Calculated properties

Q: What does rev-vdW-DF2 give for an ordered monolayer of the phosphonic acid C6H7O3P (R-PO(OH)2 → RPO3* + H2, R = phenyl) on unmodified platinum (111) (3.75 molecules/nm², 1 per cell) (remark: not checked against measurements)?
A: The energy change per molecule on reaction of the gas with the uncoated surface (negative if energy is released) is -0.14 eV, the area-normalized reaction energy with respect to the uncoated substrate and the vapor (negative values favorable) is -0.5 eV/nm² and the bare-substrate work function is 5.99 eV.